OFR2 predicts that hexagonal titanium mononitride (P-6m2) (keeping the MoN lattice) has a magnetic moment per atom of 0.39 Bohr magnetons per atom.